First-principles data

PBEsol ΔSCF on r2SCAN+rVV10 geometries run on H:Si₀.₅Ge₀.₅(100)-(2×1) with both atoms of every dimer singly H-terminated, O atom (in C5H3F6O2; bonded to H and C; donating an H bond to O) of reacted hexafluoroacetylacetone (enol) (turned into C5H3F6O2 (with H from the slab, on Si)), at a coverage of 0.82/nm² (remark: not checked against measurements; one random arrangement of the alloy; other products may be lower) finished: core-level O 1s binding-energy shift (relative to O bonded to H and C in gaseous Hhfac) = -2.32 eV